Computed values

Calculations on Ti2NiIr2AuAl2 in P-4m2 with r2SCAN yield a site moments (Ti) of 0.14 μB and a site moments (Ni) of 0.57 μB. Calculations on Pb4CmF11 in R3m with r2SCAN yield a site moments (Cm) of 6.51 μB. Calculations on orthorhombic Pd4PtAg in Fddd, #70 with r2SCAN yield a site moments (Pt) of 0.41 μB. With r2SCAN, we obtain for trigonal Mn2C in P-31m, #162 a site moments (Mn) of 2.54 μB. With r²SCAN+rVV10, we obtain for orthorhombic CeGdSe4S2 in Amm2, #38 a site moments (Ce) of 0.70 μB and a site moments (Gd) of 6.99 μB. Calculations on monoclinic Na2Co(SO4)2·4H2O in P2_1/c, #14 with r²SCAN+U yield a site moments (Co) of 2.65 μB. With r2SCAN, we obtain for cubic Ta3Co20B6 in Fm-3m, #225 a site moments (B) of -0.08 μB. With r2SCAN, we obtain for tetragonal LaYGe in I4/mmm, #139 a site moments (La) of 0.25 μB, a site moments (Y) of 0.16 μB and a site moments (Ge) of -0.05 μB. With r²SCAN+rVV10, we obtain for monoclinic Tl3PuSb2Se6 in C2/m, #12 a site moments (Pu) of 4.83 μB. With r2SCAN, we obtain for Ni3Sn-type UPt3 a site moments (U) of 1.74 μB. In experiments on UPt3 (P63/mmc), the ordered moment is 0.02 μB (for U, neutron diffraction). With r2SCAN, we obtain for monoclinic Fe4Ni5Pd2 in C2/m, #12 a site moments (Pd) of 0.24 μB. With r2SCAN, we obtain for AgRuSbO6 in C2/c a site moments (Ag) of -0.36 μB and a site moments (Ru) of 1.38 μB.